We ran scalar-relativistic Hartree-Fock on the V + Te system (two neutral atoms in free space) (lowest electronic state found, relative to the separate atoms) (remark: not checked against measurements) and found that its interatomic potential energy U(r) at r = 1.3 Å is 53.53 eV, its interatomic potential energy U(r) at r = 1.4 Å is 36.51 eV, its interatomic potential energy U(r) at r = 1.5 Å is 24.96 eV, its interatomic potential energy U(r) at r = 1.6 Å is 17.19 eV, its interatomic potential energy U(r) at r = 1.8 Å is 7.248 eV and its interatomic potential energy U(r) at r = 2 Å is 2.373 eV.
We ran scalar-relativistic MP2 on the Ne + Sc system (two neutral atoms in free space) (lowest electronic state found, relative to the separate atoms) (remark: not checked against measurements) and found that its interatomic potential energy U(r) at r = 0.4 Å is 966.7 eV, its interatomic potential energy U(r) at r = 0.45 Å is 712.2 eV, its interatomic potential energy U(r) at r = 0.5 Å is 519.1 eV, its interatomic potential energy U(r) at r = 0.6 Å is 284.7 eV, its interatomic potential energy U(r) at r = 0.7 Å is 167.4 eV and its interatomic potential energy U(r) at r = 0.8 Å is 105.8 eV.
We ran scalar-relativistic LDA on an isolated pair of neutral C and Pt atoms (lowest electronic state found, relative to the separate atoms) (remark: not checked against measurements) and found that its interatomic potential energy U(r) at r = 0.2 Å is 7369.2 eV, its interatomic potential energy U(r) at r = 0.25 Å is 4529.1 eV, its interatomic potential energy U(r) at r = 0.3 Å is 2960.6 eV, its interatomic potential energy U(r) at r = 0.35 Å is 1994.4 eV, its interatomic potential energy U(r) at r = 0.4 Å is 1381.4 eV and its interatomic potential energy U(r) at r = 0.45 Å is 984.7 eV.
When an isolated pair of neutral Mg and Br atoms (lowest electronic state found, relative to the separate atoms) is calculated with scalar-relativistic r2SCAN (remark: not checked against measurements; the basis may hold a barely bound electron too tightly), the interatomic potential energy U(r) at r = 0.6 Å is 506.9 eV.
When the Li + Ni system (two neutral atoms in free space) (lowest electronic state found, relative to the separate atoms) is calculated with scalar-relativistic r2SCAN (remark: not checked against measurements), the interatomic potential energy U(r) at r = 1.3 Å is 2.809 eV, the interatomic potential energy U(r) at r = 1.4 Å is 1.589 eV, the interatomic potential energy U(r) at r = 1.5 Å is 0.511 eV, the interatomic potential energy U(r) at r = 1.6 Å is -0.263 eV and the interatomic potential energy U(r) at r = 1.8 Å is -1.207 eV.
We ran scalar-relativistic MP2 on the Mg + Cs system (two neutral atoms in free space) (lowest electronic state found, relative to the separate atoms) (remark: not checked against measurements) and found that its interatomic potential energy U(r) at r = 1.8 Å is 10.93 eV, its interatomic potential energy U(r) at r = 2 Å is 6.575 eV, its interatomic potential energy U(r) at r = 2.2 Å is 4.207 eV, its interatomic potential energy U(r) at r = 2.4 Å is 2.813 eV, its interatomic potential energy U(r) at r = 2.6 Å is 1.936 eV and its interatomic potential energy U(r) at r = 2.8 Å is 1.267 eV.
When the Se + Pb system (two neutral atoms in free space) (lowest electronic state found, relative to the separate atoms) is calculated with scalar-relativistic Hartree-Fock (remark: not checked against measurements; lacks spin-orbit coupling, which matters here), the interatomic potential energy U(r) at r = 1.1 Å is 155.5 eV, the interatomic potential energy U(r) at r = 1.2 Å is 100.7 eV, the interatomic potential energy U(r) at r = 1.3 Å is 66.00 eV, the interatomic potential energy U(r) at r = 1.4 Å is 43.32 eV, the interatomic potential energy U(r) at r = 1.5 Å is 28.13 eV and the interatomic potential energy U(r) at r = 1.6 Å is 17.80 eV.
When the N + Ar system (two neutral atoms in free space) (lowest electronic state found, relative to the separate atoms) is calculated with scalar-relativistic MP2 (remark: not checked against measurements), the interatomic potential energy U(r) at r = 1.4 Å is 5.542 eV, the interatomic potential energy U(r) at r = 1.5 Å is 4.477 eV, the interatomic potential energy U(r) at r = 1.6 Å is 3.864 eV, the interatomic potential energy U(r) at r = 1.8 Å is 3.243 eV, the interatomic potential energy U(r) at r = 2 Å is 1.735 eV and the interatomic potential energy U(r) at r = 2.2 Å is 0.879 eV.
When the Sc + Pb system (two neutral atoms in free space) (lowest electronic state found, relative to the separate atoms) is calculated with scalar-relativistic PBE0 (remark: not checked against measurements), the interatomic potential energy U(r) at r = 0.3 Å is 9722.2 eV, the interatomic potential energy U(r) at r = 0.35 Å is 6528.7 eV, the interatomic potential energy U(r) at r = 0.4 Å is 4491.3 eV, the interatomic potential energy U(r) at r = 0.45 Å is 3180.1 eV, the interatomic potential energy U(r) at r = 0.5 Å is 2320.6 eV and the interatomic potential energy U(r) at r = 0.6 Å is 1310.2 eV.
When the Mg + Rb system (two neutral atoms in free space) (lowest electronic state found, relative to the separate atoms) is calculated with scalar-relativistic Hartree-Fock (remark: not checked against measurements), the interatomic potential energy U(r) at r = 1.1 Å is 69.47 eV, the interatomic potential energy U(r) at r = 1.2 Å is 50.24 eV, the interatomic potential energy U(r) at r = 1.3 Å is 36.35 eV, the interatomic potential energy U(r) at r = 1.4 Å is 26.43 eV, the interatomic potential energy U(r) at r = 1.5 Å is 19.42 eV and the interatomic potential energy U(r) at r = 1.6 Å is 14.51 eV.
When the H + Mn system (two neutral atoms in free space) (lowest electronic state found, relative to the separate atoms) is calculated with scalar-relativistic PBE0 (remark: not checked against measurements), the interatomic potential energy U(r) at r = 1.2 Å is 0.018 eV and the interatomic potential energy U(r) at r = 1.3 Å is -0.792 eV.
We ran scalar-relativistic Hartree-Fock on the F + Sc system (two neutral atoms in free space) (lowest electronic state found, relative to the separate atoms) (remark: not checked against measurements) and found that its interatomic potential energy U(r) at r = 0.9 Å is 50.18 eV, its interatomic potential energy U(r) at r = 1 Å is 30.90 eV, its interatomic potential energy U(r) at r = 1.1 Å is 18.45 eV, its interatomic potential energy U(r) at r = 1.2 Å is 9.978 eV, its interatomic potential energy U(r) at r = 1.3 Å is 4.190 eV and its interatomic potential energy U(r) at r = 1.4 Å is 0.397 eV.